- orthorhombic Sc₃S (space group Cmcm, orthorhombic): PET-OMAD-S (machine-learned potential) bulk modulus 74 GPa
- orthorhombic CSi₃ (space group Pmn2₁, orthorhombic): r2SCAN meta-GGA volume 14 Å³/atom
- trigonal ScAl₂F₉ (space group P3̄m1, trigonal): DFT (PBEsol) shear modulus (Hill average) 60.97 GPa, Young's modulus (Hill average) 155.5 GPa, highest zone-centre vibration of the computed cell 721.4 cm⁻¹, energy of mixing from AlF3 and ScF3 in the Pm-3m structure 2.791 meV/atom, Poisson's ratio (Hill average) 0.275, longitudinal speed of sound in a polycrystal 8.321 km/s
- orthorhombic MgSiPAs (space group I2₁2₁2₁, orthorhombic): LDA+SOC electron effective mass 0.34 m_e
- tetragonal RuRhAu₂ (space group I4̄m2, tetragonal): OFR2 volume 15 Å³/atom
- hexagonal TiAg₂Ga (space group P6₃/mmc, hexagonal): r2SCAN meta-GGA volume 17 Å³/atom
- trigonal Ta₂TiV₂N₅ (space group P3m1, trigonal): PET-OMAD-S (machine-learned potential) (remark: without LO-TO splitting) highest zone-center phonon 642 cm-1
- HfS2 (space group Fd-3m): DFT (PBEsol) Poisson's ratio (Hill average) 0.222, longitudinal speed of sound in a polycrystal 3.804 km/s, transverse speed of sound in a polycrystal 2.275 km/s, elastic Debye temperature 267.2 K
- orthorhombic CN (space group Pnnm, orthorhombic), -3% (010) biaxial strain: mBEEF energy relative to the unstrained cell 39.37 meV/atom, mean in-plane stress, positive in tension -34.53 GPa
- trigonal Mn₂Ga₂Ge (space group P3̄m1, trigonal): DFT (PBEsol) density of states within about 0.2 eV of the Fermi level 0.617 states/eV per atom, spin polarisation near the Fermi level 32.83 %, shear modulus (Hill average) 61.21 GPa, Young's modulus (Hill average) 157.4 GPa, elastic constant C11 210.3 GPa, elastic constant C12 112.2 GPa
- rhombohedral ordered Sn₀.₁Si₀.₉ (space group R3m, rhombohedral): DFT-LDA (remark: doubtful: it includes the strain energy of another functional's geometry) formation energy 0.1 eV/atom
- monoclinic Mg₃Te₂S (space group Cc, monoclinic), (001) plane strained biaxially by +1.5%, remaining dimensions unchanged: r2SCAN meta-GGA mean distance to the nearest neighbour 2.602 Å, shortest distance from Mg to its first shell of neighbours 2.502 Å, longest distance from Mg to its first shell of neighbours 2.843 Å